We ran r2SCAN on PdCoHf₂ (C2/m, monoclinic) and found that its bulk modulus is 155 GPa.

When a Be atom occupying an Al lattice site (Be_Al) in tialite (TiAl₂O₅) is calculated with derived from HSE06, and from the study of a defect (r2SCAN, against HSE06's band edges, with one trapped carrier's self-interaction removed), the distance of the dopant's acceptor level from the nearer band edge is 1.33 eV.